First-principles data

According to r²SCAN-D4/SMD//B3LYP-D4, the aqueous cleavage of the In-O bond of In(OH)2(H2O)-OGa(OH)2(H2O) (a cluster model of an oxide of In, Ga, Zn or Sn, such as IGZO or ITO) by HCl (3 further explicit waters, etchant at 1 mol/L, its parts already together, a path on which the metal first binds the new group) (remark: this method missed its lab check; includes the metal's uptake of water; the metal may hold too few waters; forms with a further bridge, which can be much lower, were left out) has a G(reactant complex) − G(separated reactants) at 25 °C of -95.4 kJ/mol, an activation free energy from the separated reactants to the first transition state (In–Cl bond formation) at 25 °C of -57.1 kJ/mol, a ΔG(separated reactants → intermediate) at 25 °C, with the bond still intact and a new ligand other than water on the metal of -112.4 kJ/mol, a G_rel(TS2) at 25 °C (In–O bond rupture, isolated reactants = 0) of -79.9 kJ/mol and a ΔG(separated reactants → product complex) at 25 °C of -86.2 kJ/mol. At the LC-ωPBE-D3(BJ)/SMD//B3LYP-D4 level, the aqueous In(OH)2(H2O)-NHIn(OH)2(H2O) + HF2⁻ reaction (In–N cleavage, InN cluster model) (extra explicit waters: 3, etchant: 1 M, path: new group binds to the metal first) (remark: this method missed its lab check; includes the metal's uptake of water; the metal may hold too few waters; forms with a further bridge, which can be much lower, were left out) shows a G(reactant complex) − G(separated reactants) at 25 °C of -31.6 kJ/mol, an activation free energy from the separated reactants to the first transition state (In–F bond formation) at 25 °C of -9.2 kJ/mol, a free energy of intermediate 1 (bond not yet cleaved, new ligand other than water bound to the metal) at 25 °C with respect to the separated reactants of -47.5 kJ/mol, a Gibbs free energy of TS2 (In–F bond formation) relative to the separated reactants at 25 °C of -2.6 kJ/mol, a ΔG(IM2) relative to isolated reactants (bond unbroken, new metal-bound group other than H₂O, T = 25 °C) of -56.7 kJ/mol and a Gibbs free energy change from the isolated reactants to transition state 3 (indium–nitrogen bond scission) at 25 °C of 17.1 kJ/mol. According to LC-ωPBE-D3(BJ)/SMD//B3LYP-D4, the aqueous oxidation of the Si-H bond of Si(OSiH3)3-H (a cluster model of silicon's native oxide) by H2O2 with F⁻ (3 extra explicit H2O, preassociated etchant at 1 mol/L, multistep oxidation) (remark: this method missed its lab check) has a G(reactant complex) − G(separated reactants) at 25 °C of 33.7 kJ/mol, a relative Gibbs energy of TS1 (Si-O bond forming and H transfer, 25 °C, separated reactants taken as zero) of 60.2 kJ/mol, a free energy ΔG of the reaction intermediate referenced to infinitely separated reactants (adduct, 25 °C) of 54.1 kJ/mol, a Gibbs energy of the second transition state relative to the separated reactants (H-O forms, Si-H breaks, O-O breaks and 2 H transfers, 25 °C) of 131.9 kJ/mol and a ΔG(separated reactants → product complex) at 25 °C of -428.3 kJ/mol. At the r²SCAN-D4/SMD//B3LYP-D4 level, the aqueous cleavage of the Hf-O bond of Hf(OH)3-OHf(OH)3 (a cluster model of HfO2) by oxalic acid (extra explicit waters: 3, etchant: 1 M, path: new group binds to the metal first) (remark: this method missed its lab check; includes the metal's uptake of water; the metal may hold too few waters; forms with a further bridge, which can be much lower, were left out) shows a G(reactant complex) − G(separated reactants) at 25 °C of -106.8 kJ/mol, an activation free energy from the separated reactants to the first transition state (Hf–O bond formation) at 25 °C of -93.0 kJ/mol, a free energy of intermediate 1 (bond not yet cleaved, new ligand other than water bound to the metal) at 25 °C with respect to the separated reactants of -123.3 kJ/mol, a Gibbs free energy of TS2 (Hf–O bond formation) relative to the separated reactants at 25 °C of -89.7 kJ/mol, a ΔG(IM2) relative to isolated reactants (bond unbroken, new metal-bound group other than H₂O, T = 25 °C) of -151.9 kJ/mol and a ΔG(separated reactants → product complex) at 25 °C of -128.4 kJ/mol.